{"compound": "zinc blende SiGe", "system": "Sb_Si–V_Ge complex, ordered alloy, total magnetic moment 0 μB for q = -1 and 1 μB for q = -2", "method": "DD-r2SCAN", "remark": "it has rearranged away from the named sites; the same atoms are lower as another defect; a lower electronic state was found; one vibration describes it poorly; such values missed their lab check", "Huang-Rhys parameter for charge state -1, from the relaxed geometry of charge state -2": 1.5, "effective mode energy in charge state -1, one-dimensional -1/-2 configuration coordinate [meV]": 11, "Huang-Rhys parameter for charge state -2, from the relaxed geometry of charge state -1": 27, "effective mode energy in charge state -2, one-dimensional -1/-2 configuration coordinate [meV]": 9, "PL band width W(0 K) for electron capture by the -1 state [eV]": 0.05}